Q: What does r2SCAN+D3(BJ) give for ordered InSe₀.₅S₀.₅ (Pm)?
A: The directionally averaged hole effective mass (harmonic mean) is 0.285 mₑ.

Task: estimate the AM05 result for a neutral vacant yttrium site (Vac_Y) in B1 YN (cell size N_atoms = 32) (remark: doubtful: the moment doesn't fit the electron count, so bands are partly filled on this k-mesh).
Answer: calculated maximum gap around the Fermi energy 0.663 eV and calculated HOMO-LUMO energy gap ΔEHL 0.000 eV
Measurements on undoped YN (Fm-3m) find a band gap of 1.5 eV.

Task: estimate the PBEsol result for NaLaZn4P4 (P2/m).
Answer: directionally averaged hole effective mass (harmonic mean) 0.281 mₑ

Q: What does PBEsol give for a neutral Na-on-Rb antisite in RbNaH2O2 (Pm) (48-atom cell)?
A: The calculated maximum gap around the Fermi energy is 2.523 eV and the calculated HOMO-LUMO energy gap ΔEHL is 2.523 eV.

Task: estimate the PBE result for ordered Sc₀.₆Ga₀.₄N (Immm).
Answer: volume per atom 10.8 Å³/atom

Q: What does PBEsol give for a (111) film of Mg3Cd (about 13 Å thick)?
A: The lattice constant a is 6.227 Å, the mean NN distance is 3.103 Å and the thickness excluding van der Waals radii is 10.32 Å.

Q: What does PBE+D3 give for the (112̄0) facet of BiCu (P6₃/mmc) (film thickness 4.3 Å)?
A: The surface energy per unit area is 0.80 J/m².

Task: estimate the PBE result for a free-standing 2D crystal of HfSeTe (P3m1) (layer count 3) (remark: doubtful).
Answer: workfunction 4.83 eV

Task: estimate the MACE-MPA-0 (machine-learned potential) result for SiGe (Pnma).
Answer: volume per atom 21.9 Å³/atom

Task: estimate the PBE+U result for LiNbO3-type SnMnO₃ (remark: not the ground state; doubtful: the average over energy may be far from the value at the Fermi level itself, and can even change the other way).
Answer: near-Fermi-level density of states (DOS, window half-width ≈ 0.4 eV) 0.026 states/eV per atom and spin polarization P close to the Fermi level 72.24 %

Task: estimate the PBE result for C14 Laves phase Fe₂Ta (remark: doubtful).
Answer: near-Fermi-level density of states (DOS, window half-width ≈ 0.4 eV) 1.240 states/eV per atom, spin polarization P close to the Fermi level 0.52 % and highest spin moment of any atom 0.790 Bohr magnetons

Q: What does PBEsol give for a sheet of W2MoReSe4S4?
A: The mean NN distance is 2.426 Å, the thickness excluding van der Waals radii is 3.466 Å, the lattice constant a is 3.223 Å, the lattice parameter b is 11.01 Å, the average distance d_avg from S to the 3 nearest atoms is 2.386 Å and the average distance d_avg from Se to the 3 nearest atoms is 2.526 Å.

Q: What does PBEsol give for YSc2N3 (I4/mmm)?
A: The lattice constant a is 3.271 Å, the length of lattice vector c is 13.78 Å, the ρ_calc is 4.973 g/cc, the mean NN distance is 2.210 Å and the closest atom–atom distance is 2.159 Å.

Q: What does HSE06 give for the (112̄0) facet of ordered TlCl₀.₅Br₀.₅ (R3̄m) (film thickness 4.5 Å)?
A: The calculated bandgap energy is 4.52 eV.

Task: estimate the PBE result for Sc2GaAlN4 (Cm).
Answer: directionally averaged hole effective mass (harmonic mean) 0.428 mₑ, Voigt–Reuss–Hill shear modulus 123.5 GPa, Young's modulus (Voigt–Reuss–Hill average) 306.8 GPa, highest phonon frequency at q = 0 for the cell used in the calculation 669.6 cm-1, mixing enthalpy with respect to C2/m Sc₃AlN₄ and C2/m Ga₃AlN₄ 22.35 meV atom⁻¹ and VRH Poisson's ratio 0.242

Task: estimate the PBEsol result for a fluorine substitutional on nitrogen (F_N) (site 4 of 4) in Nb₅TaN₆ (Pmm2) (substituted fraction x = 1/12).
Answer: lattice constant a 2.932 Å, lattice parameter b 8.653 Å, length of lattice vector c 5.078 Å, ⟨d⟩ from the doped site to its 6 NNs 2.288 Å and change in average atomic volume 1.233 %

Q: What does PBEsol give for the (001) facet of Au₂Mn (I4/mmm) (film thickness 4.3 Å)?
A: The surface energy per unit area is 1.48 J/m².

Q: What does PBEsol give for a zirconium substitutional on titanium (Zr_Ti) (next to 2 Au, 4 Cu and 8 Ti) in CuAuTi₂ (P4mm) (Zr doping level: 25%)?
A: The lattice constant a is 3.244 Å, the length of lattice vector c is 6.038 Å, the ⟨d⟩ from the doped site to its 14 NNs is 2.955 Å and the change in average atomic volume is 5.054 %.

Q: What does WC give for the (100) facet of In₃NAs₂ (Imm2) (film thickness 4.0 Å)?
A: The conduction band minimum below the vacuum level is 3.59 eV.

Task: estimate the r2SCAN result for the (001) surface of PdSn4 (Ccce) (9.6 Å film).
Answer: workfunction 4.51 eV

Q: What does PBEsol give for As substituting for S in NiCo2S4 (Fd-3m) (6.25% As)?
A: The near-Fermi-level density of states (DOS, window half-width ≈ 0.4 eV) is 0.492 states/eV per atom.

Task: estimate the PBEsol result for the (110) facet of ordered Hf₀.₅Ti₀.₅O₂ (Pmc2₁) (film thickness 3.6 Å).
Answer: conduction band minimum below the vacuum level 3.69 eV

Task: estimate the PBE result for neutral hydrogen at an interstitial site (Hᵢ) in Cu3Au-type Pt₃V (cell size N_atoms = 32).
Answer: maximum change in position of a host atom 0.080 Å

Task: estimate the r2SCAN result for a neutral tin-on-lead antisite defect (Sn_Pb) (site 3 of 3) in Sn₂Pb₃S₄Se (Cm) (30-atom host supercell, chemical potentials taken from the elemental phases) (remark: doubtful: it includes the strain energy of another functional's geometry).
Answer: formation energy E_f 0.60 eV